First-principles data

Task: estimate the harmonic transition-state theory on r2SCAN+rVV10//rev-vdW-DF2 result for the reaction Ni(Me-amd)2* → Ni(Me-amd)* + Me-amd* on Ni/Si-terminated NiSi(111) precovered with 5.2 Cl per nm² (1.54 nm² cell, Me-amd: N,N'-dimethylacetamidinate) (remark: the same calculation in rev-vdW-DF2 missed its lab check on clean surfaces' barriers; the saddle has no imaginary mode on a rigid slab; the surface itself rearranges; the layer rearranges into a higher form than its reference, and a lower one may exist; the search may have missed a lower arrangement of the layer; may be too fast, as any rise to the separated fragments isn't counted).
Answer: common logarithm of the reaction probability per surface collision from the gas phase at 300 °C, layer blocking not included 0.0

Task: estimate the HSE06 hybrid DFT result for defect complex of N_O and H near the interface of amorphous Al$_2$O$_3$ on amorphous InGa$_3$Zn$_2$O$_8$ (at a depth of 2.5 Å in amorphous InGa$_3$Zn$_2$O$_8$ from interface 1) (remark: one site in one model; the passivant doesn't stay bonded at the defect; this method missed its lab check).
Answer: a$_{iso}$ (14N, atom with the most spin, q = +3) 38.9 MHz

Q: What does r2SCAN meta-GGA give for an O atom (bonded to 2 In and 2 Ga; 3.55 Å from the defect) at an O vacancy holding one H (charge +1; as H on metal; the missing O was bonded to 2 In, 1 Ga and 1 Zn; nearest metals Zn at 2.0 Å, In at 2.2 Å, In at 2.3 Å, Ga at 2.5 Å and In at 3.3 Å) in amorphous In-Ga-Zn-O (In:Ga:Zn = 1:2:1) (remark: such values missed their lab check; a learned potential made the glass)?
A: The nuclear quadrupole coupling constant C_Q of ¹⁷O is 2.10 MHz and the quadrupolar asymmetry parameter η$_Q$ is 0.78.

Task: estimate the HSE06-D3//r2SCAN+rVV10 result for O$_3$ on (2×2)-reconstructed InP(100) with one H per surface P dimer (molecularly adsorbed at 0.72 per nm²) (remark: not checked against measurements; at best metastable, as a reacted form is lower in r2SCAN+rVV10; a bond of the surface opens).
Answer: E$_{ads}$ (negative for stable adsorption) -2.65 eV

Q: What does rev-vdW-DF2 give for the reaction Cu(hfac)(cod)* → Cu(CF3C(O)CC(CF3)O)(cod)* + H* on Al/Cu-terminated θ-CuAl2(101) (cod: 1,5-cyclooctadiene, hfac: hexafluoroacetylacetonate) (remark: the surface itself rearranges; the barrier may be too low, as DFT didn't follow the whole path; a much lower path may exist; it probably has a faster way to split)?
A: The transition-state C–H bond length for the bond being broken is 1.57 Å, the magnitude of the TS imaginary frequency with the slab atoms held fixed is 957 1/cm, the net charge on the adsorbate at the saddle point (Bader partitioning) is -1.91 e and the ZPE correction to E$_a$,fwd is -0.20 eV.

Q: What does one-shot HSE06 on r2SCAN+rVV10 orbitals and geometries give for a freestanding HfO$_2$ membrane with (111) faces and 5 cation layers, derived from the cubic Fm-3m polymorph (with 4 adsorbed H$_2$O per face in a 44 Å² surface unit cell) (remark: not checked against measurements; the film left that phase as it relaxed, and what it became depends on the search; sensitive to the arrangement of H; the k-mesh can miss a band edge)?
A: The VBM depth below the mean vacuum level of the two faces is 6.60 eV and the electron affinity χ (two-surface average) is 0.96 eV.

Q: What does r2SCAN meta-GGA give for Ge on Ta's site in amorphous Ta40W35Si25 (mean over sites) (remark: a learned potential made the glass)?
A: The QTAIM charge of Ge is -0.49 e, the Bader volume of Ge is 16.2 Å³, the on-site magnetic moment of Ge is 0 μ_B and the minimum interatomic distance to Ge is 2.54 Å.

Q: What does HISS give for interstitial N near the interface of HfO2/SiO2 on Si(001) (model 2) (0.3 Å into the amorphous SiO2 from interface 3, the second interface of SiO2 with HfO2, bonded to 1 Hf + 1 O + 1 Si at charge 0, bonded to 1 O + 2 Si at charge -1) (remark: one site in one model; shallow levels aren't counted; its depth differs with its charge)?
A: The stable charge state q for E$_F$ = E$_V$ (Si) is 0.00 e and the defect charge state with the Fermi level at the Si conduction band edge is -1 e.

Task: estimate the r2SCAN+rVV10 result for the reaction N-H* + Ge(OEt)4 → N-Ge(OEt)3* + EtOH (first ligand exchange) on β-Si3N4(0001) with 6.0 NH2 and 6.0 NH per nm² (1.50 nm² cell).
Answer: ε$_{HOMO}$ of the starting slab relative to the vacuum level -4.24 eV, slab ε$_{LUMO}$ referenced to the vacuum level (before reaction) -0.54 eV and outward dipole moment of the cell at the transition state relative to the unreacted surface -0.21 e Å

Task: estimate the RPBE//r2SCAN+rVV10 result for the ligand transfer F* + NbCl5 → Cl* + NbFCl4, which hands Cl to the added Zr atom (originally bonded to 6 F) on β-ZrF$_4$(100) with one ZrF$_4$ adunit (periodic surface cell, 1.54 nm² in area) (remark: not checked against measurements).
Answer: ΔE$_{ads}$ before reaction (negative if bound) 1.12 eV, ΔE$_{rxn}$ (separated reactants → separated products) 0.10 eV, reaction energy from the separated reactants to the adsorbed products, before desorption 0.29 eV and ΔE$_{des}$ of the gaseous product -0.19 eV

Task: estimate the ωB97X-D3(BJ) result for the bimolecular gas-phase exchange RhF$_6$ + Zn(C$_2$H$_5$)$_2$ → Rh(C$_2$H$_5$)F$_5$ + Zn(C$_2$H$_5$)F.
Answer: transition-state entropy at 298 K and 1 bar (relative to the separated reactants, quartet path, step 2 of 2) -121.3 J/(mol K) and zero-point contribution to the transition-state enthalpy (relative to the separated reactants, quartet path, step 2 of 2) -15.1 kJ/mol

Q: What does HSE06 on r2SCAN geometries give for an O atom (bonded to 3 In and 1 Ga; 2.76 Å from the defect) at interstitial H (charge -1; as a hydroxyl; nearest metals Zn at 2.4 Å, Ga at 2.4 Å, In at 2.6 Å, In at 2.8 Å and Zn at 3.0 Å) in amorphous In-Ga-Zn-O (In:Ga:Zn = 2:1:3) (remark: such values missed their lab check; a learned potential made the glass; metals trap two of the electrons, and in HSE06 such forms are almost never as stable as charge +1)?
A: The nuclear quadrupole coupling constant C_Q of ¹⁷O is -3.09 MHz.